DFT results

rev-vdW-DF2//r2SCAN+rVV10 predicts that the reaction H(g) → H(surface) on initially unpassivated NbN(100) with hydrogen adsorbed to an areal density of 15.5 atoms/nm² (surface area of 0.78 nm² per cell) (remark: not checked against measurements; a rebuilt layer, which a real surface needn't reach) has a cumulative average reaction energy up to this coverage, starting from zero of -2.52 eV. rev-vdW-DF2 gives SiH2CH3 adsorbed on Si-terminated MnP-type RhSi(011) (axes b < a < c) precovered with 4.4 PF3 per nm² (1.58 nm² cell) a q_ads (Bader) of 0.16 e, an adsorption-induced work function shift Δφ of -0.21 eV and a top harmonic vibrational frequency of the adsorbed species of 3089 cm-1. r2SCAN on r2SCAN+rVV10 geometries predicts that the reaction Se-Se + H2O → Se-OH + H-Se of one molecule with one Se-Se bond in a-As2Se3 (at one 2.36 Å bond picked for a low product, with the attacked Se bonded to 1 Se and 1 As, and the leaving Se to 1 Se and 1 As at an angle of 108° to the bond) (remark: not checked against measurements; a learned potential made the glass) has an energy of the molecular precursor state relative to the gas-phase molecule plus the empty glass of -0.33 eV. rev-vdW-DF2 gives the elementary step AlH(N(CH3)2)* → AlH* + N(CH3)2* over the Al/Ru-terminated RuAl(110) slab a d_TS(Al-N), breaking bond of 2.34 Å, a ν_imag of the transition state (magnitude, slab frozen) of 181 cm-1, a net QTAIM charge on the adsorbate in the transition state of 0.20 e and a ZPE correction to E_a,fwd of -0.04 eV. RPBE//rev-vdW-DF2 predicts that the reaction (CH3)2NNH2* → N(CH3)2* + NH2* on Ir(111) precovered with 7.8 Cl per nm² (1.03 nm² cell) (remark: the barrier may be too high, as the path starts above the reactants' lowest state; the saddle has no imaginary mode on a rigid slab; the layer rearranges into a higher form than its reference, and a lower one may exist; the search may have missed a lower arrangement of the layer; the reactant is unbound in this method, so this means little) has an activation barrier relative to the adsorbed reactant of 1.59 eV. LAK on r2SCAN geometries gives a Ga atom (neighbours O at 1.80, 1.80 and 1.85 Å; nearest metal Ga at 3.18 Å; 1.88 Å from the defect) at an O vacancy with one H 3.7 Å away (charge 0; as H on metal; the missing O was bonded to 3 Ga; the metals nearest to the vacant site are Ga at 1.8 Å, Ga at 1.9 Å, In at 2.7 Å, Ga at 2.9 Å and Ga at 3.8 Å) in amorphous indium-gallium oxide (1:2 In:Ga) (remark: not checked against measurements; a learned potential made the glass; the isotropic part lacks core polarization; this form is never the stable one in HSE06) an isotropic hyperfine coupling a_iso of gallium-69 of 250 MHz, a principal ⁶⁹Ga hyperfine coupling constant of smallest magnitude of 230 MHz, an intermediate-magnitude principal component of the gallium-69 hyperfine interaction of 232 MHz and a largest-magnitude principal value of the ⁶⁹Ga hyperfine tensor of 288 MHz. HSE06 gives N on O's site in amorphous In-Ga oxide (In:Ga = 1:5) (at an O site originally bonded to Ga at 1.86 Å, Ga at 1.89 Å, In at 2.08 Å) (remark: a learned potential made the glass; not checked against measurements, and a related check on crystals missed; one site in one model; includes a lasting rearrangement of the glass) a trap level E_t − E_v (+/-) of 1.63 eV. r2SCAN-D4/SMD//B3LYP-D4 predicts that silicon–oxygen bond rupture by F⁻ in water for the SiF3–OAl(OH)2(H2O) cluster representing aluminum silicate (explicit solvation by 3 further H2O, 1 mol dm⁻³ etchant, associative mechanism as an alternative to the lowest route found) (remark: this method missed its lab check; the metal has fewer neighbors than in many solids, so may react far more easily than its film; the metal may hold too few waters; forms with a further bridge, which can be much lower, were left out) has a ΔG‡(25 °C, largest rise from reactants or any earlier minimum) of 39.4 kJ/mol. RPBE//r2SCAN+rVV10 gives the reaction Cd* + 2 F* + HBr(g) → Cd vacancy + CdFBr(g) + HF(g) at a top Cd atom (originally bonded to 7 F) on (111) CdF2 (surface area of 1.50 nm² per cell) (remark: r2SCAN+rVV10 missed its lab check on which materials etch) a ΔE_rxn per atom removed (overall reaction) of 1.40 eV. ωB97X-D3(BJ) gives Ti(CH3)Cl3 + H2O2 → Ti(CH3)(OOH)Cl2 + HCl (gas-phase protonolysis) a R_Ti–Cl (reacting bond in reactant 1) of 2.17 Å, a Mayer bond order (MBO) of the reactive Ti–Cl bond in the first reactant of 1.15, a Ti partial charge in the first reactant (Hirshfeld scheme) of 0.45 e, a reacting H-O bond distance in reactant 2 of 0.97 Å and a Mayer bond order of the second reactant's reacting hydrogen–oxygen bond of 0.98. LDA on r2SCAN+rVV10 geometries gives a ferroelectric Pca2_1 Hf0.5Zr0.5O2(001) film sandwiched between Pt(110) electrodes under short-circuit conditions (8 cation layers thick, ordered alloy, fcc Pt strained to match the film, abrupt interfaces, single domain, polarization relative to cubic fluorite) (remark: the same calculation in r2SCAN+rVV10 missed its lab check; the electrode is strained by up to 5.7%; an electrode reconstructed; includes any change in the interface's bonding) a change in the interfacial barrier E_C − E_F on ferroelectric switching (P away from minus toward the electrode) of -0.80 eV. r2SCAN+rVV10 on rescaled rev-vdW-DF2 geometries predicts that a substitutional Ir impurity at a lattice site 4.6 Å beneath the (100) surface of Mo (remark: the same calculation in rev-vdW-DF2 missed its lab check on pure metals) has an E_f(Ir_Mo) with respect to solid Ir and Mo of 0.04 eV. RPBE gives interphase-boundary diffusion of H along coincidence-matched Mo(110)/N-terminated TiN(111) (domain-matched at 14:13 surface unit cells, 0.8° twist, TiN carrying strains of 0.2% and -2.7%) (remark: the same calculation in r2SCAN missed its lab check; an idealized interface) a diffusion barrier of interstitial H along [-111] of 0.66 eV and a diffusion barrier of interstitial H along [1-12] of 0.66 eV. r2SCAN on HSE06 geometries predicts that N on O's site next to interstitial Li in monoclinic HfO2 [P21/c] (charge +1, spin 1/2, on the O site with 3 Hf at a mean 2.08 Å, about C1 symmetry, nucleus: Hf with 6 O at 2.05 to 2.24 Å and 1 N at 2.14 Å, 2.14 Å from the atom with the most spin) (remark: this charge is never the stable one) has a net spin within the atom's Voronoi cell of 0.002 electrons. r2SCAN ΔSCF on r2SCAN+rVV10 geometries predicts that a surface Al atom (bonded to 3 Al, and to 3 F of the adsorbate; 1.2 Å above the adsorbate-free surface's top heavy atom) beside the adsorbed product of the step WF5* → WF4* + F* (earlier: WF6 dissociates at its bond to F) on clean Al(111) surface (θ = 0.91 nm⁻²) (remark: its lab check passed, but had no case like this; not fully relaxed in its magnetic state; may be in another magnetic state; the product may have lower forms) has an E_B(Al 2p3/2) (E_F = 0, calibrated to one experimental line) of 74.58 eV, an aluminum 2p3/2 core-electron binding energy shift (ΔCEBE) from the same level in the substrate of 1.93 eV, an initial-state contribution to the Al 2p3/2 core-level shift relative to the substrate peak of 1.41 eV and a final-state relaxation term in BE(Al 2p3/2) − BE(substrate Al 2p3/2) of 0.52 eV. r²SCAN gives a N interstitial (N_i) in B-Nb2O5 (remark: the guest may have taken a host atom's site; this charge state isn't settled) a distance between N and its nearest neighbor O in the +5 charge state of 1.25 Å.